First-principles data

Formula & Case & Method & Remark & Isotropic component of the germanium-73 hyperfine tensor [MHz] & ⁷³Ge axial hyperfine parameter b (defined by A∥ = a + 2b) [MHz] \\
\hline
quartz-type GeO$_2$ & Ge-site Mg (Mg$_{\mathrm{Ge}}$), charge +1, spin 3/2, about C2 symmetry, nucleus: Ge with 4 O at 1.72 to 1.82 Å, 1.82 Å from the atom with the most spin, mean of 2 alike & DD-PBE0 on HSE06 geometries & a lower, rearranged state exists; the ground state is unsure; the isotropic part lacks core polarization & 4.91 & 0.15 \\
Ge & H interstitial (H$_{\mathrm{i}}$), at the measured lattice, charge 0, spin 1/2, about D3d symmetry, nucleus: Ge with 4 Ge at 2.45 Å, 4.02 Å from the atom with the most spin, mean of 12 alike & hybrid DFT (HSE06) & this charge is never the stable one; probably depends on the cell's size; the isotropic part lacks core polarization & -5.19 & 0.06 \\